Calculated properties

crystal & space group & system & method & remark & result \\
\hline
half-Heusler ThRhSb & - & p-type transport & r2SCAN+SOC & The undoped crystal's own electrons and holes change the coefficient by 10 μV/K or more up to 10¹⁹ per cm³ at 900 K, and the second set's often at heavier doping and lower temperature too. Those values hang on the gap, and on giving electrons and holes the same relaxation time. HSE06 gives these bands a gap of 1.15 eV & Seebeck coefficient at 900 K (doping 1e+18 per cm³) 169 μV/K; Seebeck coefficient at 900 K (doping 1e+19 per cm³) 555 μV/K; Seebeck coefficient at 900 K (doping 1e+20 per cm³) 391 μV/K; Seebeck coefficient at 900 K (doping 1e+21 per cm³) 212 μV/K \\
lithium aluminum molybdate (LiAlMo$_2$O$_8$) & P$\bar{1}$ & conduction-band electrons & r2SCAN+SOC & The electrons are so heavy that they may hop rather than move in bands, which the calculation assumes & Seebeck coefficient at 900 K (doping 1e+18 per cm³) -841 μV/K; Seebeck coefficient at 900 K (doping 1e+19 per cm³) -643 μV/K; Seebeck coefficient at 900 K (doping 1e+20 per cm³) -444 μV/K; Seebeck coefficient at 900 K (doping 1e+21 per cm³) -248 μV/K \\
Bi$_2$ZnO$_4$ & C2/m & p-type transport & HSE06+SOC & - & Seebeck coefficient at 900 K (doping 1e+18 per cm³) 712 μV/K; Seebeck coefficient at 900 K (doping 1e+19 per cm³) 514 μV/K; Seebeck coefficient at 900 K (doping 1e+20 per cm³) 319 μV/K; Seebeck coefficient at 900 K (doping 1e+21 per cm³) 151 μV/K \\
Y$_2$SnTe$_4$ & C2/m & p-type transport & HSE06+SOC & - & Seebeck coefficient at 900 K (doping 1e+18 per cm³) 198 μV/K; Seebeck coefficient at 900 K (doping 1e+19 per cm³) 384 μV/K; Seebeck coefficient at 900 K (doping 1e+20 per cm³) 209 μV/K; Seebeck coefficient at 900 K (doping 1e+21 per cm³) 75 μV/K \\
Sr$_6$Cu(CN$_2$)$_2$N$_3$ & P2$_1$/c & p-type transport & HSE06+SOC & The holes are so heavy that they may hop rather than move in bands, which the calculation assumes & Seebeck coefficient at 900 K (doping 1e+18 per cm³) 811 μV/K; Seebeck coefficient at 900 K (doping 1e+19 per cm³) 613 μV/K; Seebeck coefficient at 900 K (doping 1e+20 per cm³) 414 μV/K; Seebeck coefficient at 900 K (doping 1e+21 per cm³) 212 μV/K \\
cubic sodium chlorate & - & conduction-band electrons & HSE06+SOC & The electrons are so heavy that they may hop rather than move in bands, which the calculation assumes & Seebeck coefficient at 900 K (doping 1e+18 per cm³) -876 μV/K; Seebeck coefficient at 900 K (doping 1e+19 per cm³) -678 μV/K; Seebeck coefficient at 900 K (doping 1e+20 per cm³) -480 μV/K; Seebeck coefficient at 900 K (doping 1e+21 per cm³) -280 μV/K \\
RbBe2(BO3)F2 & R-3c & electrons & r2SCAN+SOC & - & Seebeck coefficient at 900 K (doping 1e+18 per cm³) -564 μV/K; Seebeck coefficient at 900 K (doping 1e+19 per cm³) -366 μV/K; Seebeck coefficient at 900 K (doping 1e+20 per cm³) -181 μV/K \\
LaMg$_3$Sb$_3$ & R$\bar{3}$ & p-type transport & r2SCAN+SOC & The undoped crystal's own electrons and holes change the coefficient by 10 μV/K or more up to 10¹⁸ per cm³ at 900 K, and the second set's often at heavier doping and lower temperature too. Those values hang on the gap, and on giving electrons and holes the same relaxation time. r2SCAN usually makes a gap too narrow. HSE06 gives these bands a gap of 0.97 eV & Seebeck coefficient at 900 K (doping 1e+18 per cm³) 412 μV/K; Seebeck coefficient at 900 K (doping 1e+19 per cm³) 378 μV/K; Seebeck coefficient at 900 K (doping 1e+20 per cm³) 203 μV/K; Seebeck coefficient at 900 K (doping 1e+21 per cm³) 72 μV/K \\
wolframite indium tantalate & P2/c & p-type transport & r2SCAN+SOC & - & Seebeck coefficient at 900 K (doping 1e+18 per cm³) 884 μV/K; Seebeck coefficient at 900 K (doping 1e+19 per cm³) 686 μV/K; Seebeck coefficient at 900 K (doping 1e+20 per cm³) 488 μV/K; Seebeck coefficient at 900 K (doping 1e+21 per cm³) 292 μV/K \\
La(SeO$_3$)F & P2$_1$/m & p-type transport & r2SCAN+SOC & - & Seebeck coefficient at 900 K (doping 1e+18 per cm³) 771 μV/K; Seebeck coefficient at 900 K (doping 1e+19 per cm³) 573 μV/K; Seebeck coefficient at 900 K (doping 1e+20 per cm³) 375 μV/K; Seebeck coefficient at 900 K (doping 1e+21 per cm³) 181 μV/K \\
Ti$_2$Sn$_3$O$_{10}$ & Cmm2 & conduction-band electrons & r2SCAN+SOC & - & Seebeck coefficient at 900 K (doping 1e+18 per cm³) -684 μV/K; Seebeck coefficient at 900 K (doping 1e+19 per cm³) -486 μV/K; Seebeck coefficient at 900 K (doping 1e+20 per cm³) -290 μV/K; Seebeck coefficient at 900 K (doping 1e+21 per cm³) -118 μV/K \\
MgBe$_2$N$_2$ & P$\bar{3}$m1 & conduction-band electrons & r2SCAN+SOC & - & Seebeck coefficient at 900 K (doping 1e+18 per cm³) -698 μV/K; Seebeck coefficient at 900 K (doping 1e+19 per cm³) -500 μV/K; Seebeck coefficient at 900 K (doping 1e+20 per cm³) -303 μV/K; Seebeck coefficient at 900 K (doping 1e+21 per cm³) -121 μV/K \\
cesium pentafluorotellurate(IV) (CsTeF$_5$) & Pnma & p-type transport & r2SCAN+SOC & The holes are so heavy that they may hop rather than move in bands, which the calculation assumes & Seebeck coefficient at 900 K (doping 1e+18 per cm³) 850 μV/K; Seebeck coefficient at 900 K (doping 1e+19 per cm³) 652 μV/K; Seebeck coefficient at 900 K (doping 1e+20 per cm³) 453 μV/K; Seebeck coefficient at 900 K (doping 1e+21 per cm³) 254 μV/K \\
vanadium pentoxide (V$_2$O$_5$) & C2/m & p-type transport & r2SCAN+SOC & - & Seebeck coefficient at 900 K (doping 1e+18 per cm³) 840 μV/K; Seebeck coefficient at 900 K (doping 1e+19 per cm³) 642 μV/K; Seebeck coefficient at 900 K (doping 1e+20 per cm³) 443 μV/K; Seebeck coefficient at 900 K (doping 1e+21 per cm³) 246 μV/K \\
Ba$_6$ZrS$_8$ & Fm$\bar{3}$m & conduction-band electrons & r2SCAN+SOC & - & Seebeck coefficient at 900 K (doping 1e+18 per cm³) -692 μV/K; Seebeck coefficient at 900 K (doping 1e+19 per cm³) -494 μV/K; Seebeck coefficient at 900 K (doping 1e+20 per cm³) -298 μV/K; Seebeck coefficient at 900 K (doping 1e+21 per cm³) -119 μV/K \\
zinc blende boron phosphide & - & p-type transport & HSE06+SOC & - & Seebeck coefficient at 900 K (doping 1e+18 per cm³) 660 μV/K; Seebeck coefficient at 900 K (doping 1e+19 per cm³) 462 μV/K; Seebeck coefficient at 900 K (doping 1e+20 per cm³) 268 μV/K; Seebeck coefficient at 900 K (doping 1e+21 per cm³) 101 μV/K \\
Ca2Ga2GeO7 & P21 & electrons & r2SCAN+SOC & - & Seebeck coefficient at 900 K (doping 1e+18 per cm³) -522 μV/K; Seebeck coefficient at 900 K (doping 1e+19 per cm³) -326 μV/K; Seebeck coefficient at 900 K (doping 1e+20 per cm³) -147 μV/K \\
lead selenide (PbSe) & Cmcm & conduction-band electrons & r2SCAN+SOC & The undoped crystal's own electrons and holes change the coefficient by 10 μV/K or more up to 10¹⁹ per cm³ at 900 K, and the second set's often at heavier doping and lower temperature too. Those values hang on the gap, and on giving electrons and holes the same relaxation time. r2SCAN usually makes a gap too narrow. HSE06 gives these bands a gap of 0.88 eV & Seebeck coefficient at 900 K (doping 1e+18 per cm³) -186 μV/K; Seebeck coefficient at 900 K (doping 1e+19 per cm³) -437 μV/K; Seebeck coefficient at 900 K (doping 1e+20 per cm³) -271 μV/K; Seebeck coefficient at 900 K (doping 1e+21 per cm³) -111 μV/K \\
Sr$_2$Mg(BO$_3$)$_2$ & C2/m & conduction-band electrons & r2SCAN+SOC & - & Seebeck coefficient at 900 K (doping 1e+18 per cm³) -610 μV/K; Seebeck coefficient at 900 K (doping 1e+19 per cm³) -413 μV/K; Seebeck coefficient at 900 K (doping 1e+20 per cm³) -227 μV/K; Seebeck coefficient at 900 K (doping 1e+21 per cm³) -100 μV/K \\
Ba$_3$Te$_2$O$_9$ & P6$_3$/mmc & conduction-band electrons & r2SCAN+SOC & - & Seebeck coefficient at 900 K (doping 1e+18 per cm³) -548 μV/K; Seebeck coefficient at 900 K (doping 1e+19 per cm³) -350 μV/K; Seebeck coefficient at 900 K (doping 1e+20 per cm³) -164 μV/K \\
sodium trichloromercurate (NaHgCl$_3$) & Pnma & conduction-band electrons & r2SCAN+SOC & - & Seebeck coefficient at 900 K (doping 1e+18 per cm³) -569 μV/K; Seebeck coefficient at 900 K (doping 1e+19 per cm³) -372 μV/K; Seebeck coefficient at 900 K (doping 1e+20 per cm³) -184 μV/K; Seebeck coefficient at 900 K (doping 1e+21 per cm³) -47 μV/K \\
Mg2TeSe & I-42d & electrons & r2SCAN+SOC & - & Seebeck coefficient at 900 K (doping 1e+18 per cm³) -492 μV/K; Seebeck coefficient at 900 K (doping 1e+19 per cm³) -305 μV/K; Seebeck coefficient at 900 K (doping 1e+20 per cm³) -174 μV/K \\
stannite Cu2CdGeSe4 & I-42m & holes & r2SCAN+SOC & The undoped crystal's own electrons and holes change the coefficient by 10 μV/K or more up to 10¹⁹ per cm³ at 300 K, up to 10¹⁹ at 600 K and up to 10²⁰ at 900 K, and the second set's often at heavier doping and lower temperature too. Those values, of which some even have their sign reversed, hang on the gap, and on giving electrons and holes the same relaxation time. r2SCAN usually makes a gap too narrow. HSE06 gives these bands a gap of 0.82 eV & Seebeck coefficient at 900 K (doping 1e+18 per cm³) -69 μV/K; Seebeck coefficient at 900 K (doping 1e+19 per cm³) -1 μV/K; Seebeck coefficient at 900 K (doping 1e+20 per cm³) 277 μV/K; Seebeck coefficient at 900 K (doping 1e+21 per cm³) 158 μV/K \\
LiY(CN$_2$)$_2$ & Pbcn & conduction-band electrons & HSE06+SOC & - & Seebeck coefficient at 900 K (doping 1e+18 per cm³) -799 μV/K; Seebeck coefficient at 900 K (doping 1e+19 per cm³) -601 μV/K; Seebeck coefficient at 900 K (doping 1e+20 per cm³) -403 μV/K; Seebeck coefficient at 900 K (doping 1e+21 per cm³) -209 μV/K \\